DFT results

trigonal nickel(II) bromate (space group P3) by r2SCAN+U => K_0 34 GPa
tetragonal Y2GaPb5 (space group P4/mmm), element: Y by a learned potential, harmonic, on a structure that the potential relaxed and DFT didn't => lowest zone-center optical phonon frequency (MLIP, imaginary shown as negative) 45 1/cm, highest zone-centre mode wavenumber from an ML force field neglecting LO/TO splitting 143 1/cm, MLIP-predicted frequency of the softest cell-doubling mode (negative for an unstable mode) 21 1/cm, frequency of the most unstable phonon mode with a machine-learned interatomic potential (negative, or 0 if all modes are stable) 0 1/cm, highest phonon wavenumber calculated with a machine-learning force field 143 1/cm, mean phonon frequency ⟨ω⟩ (MLIP) 76 1/cm
4H-carborundum by r2SCAN+rVV10 => formation energy -0.32 eV/atom; vs measured: formation enthalpy = -66.6 kJ/mol, or -0.345 eV/atom (4H)
(01-18)-oriented rhombohedral LuScPdB3C3Bi surface (space group R3) by r2SCAN => surface energy per unit area 1.57 J/m^2